Q: What does r2SCAN meta-GGA give for AgGaCr4Se8 in F-43m?
A: The mean electron mass is 0.13 m_e.

Q: What does r2SCAN+rVV10 give for Nb3SeI6Br in P3m1?
A: The mean electron mass is 1.30 m_e.

Task: estimate the r2SCAN meta-GGA result for Rb2CeW3O12 in R-3m.
Answer: mean electron mass 13.00 m_e

Q: What does r2SCAN+U+rVV10 give for RbYVCl6 in P-31c?
A: The mean electron mass is 6.00 m_e.

Q: What does r2SCAN+U give for BaTmFe4O7 in P21?
A: The mean electron mass is 19.00 m_e.

Task: estimate the r2SCAN+U+rVV10 result for LiTl2VCl5 in Cmc21.
Answer: mean electron mass 0.69 m_e

Task: estimate the r2SCAN+rVV10 result for UP2S7 in Fddd.
Answer: mean electron mass 38.00 m_e

Q: What does r2SCAN meta-GGA give for pliniusite (Ca5V3O12F)?
A: The mean electron mass is 12.00 m_e.

Q: What does r2SCAN meta-GGA give for KAgP2O6 in P21/c?
A: The mean electron mass is 0.56 m_e.

Q: What does r2SCAN meta-GGA give for Dy2Se3 in Pnma?
A: The mean electron mass is 0.43 m_e.

Task: estimate the r2SCAN+U+rVV10 result for Cs2MgVCl6 in P-3m1.
Answer: mean electron mass 8.50 m_e

Task: estimate the r2SCAN+rVV10 result for USb2S6 in C2/m.
Answer: mean electron mass 3.20 m_e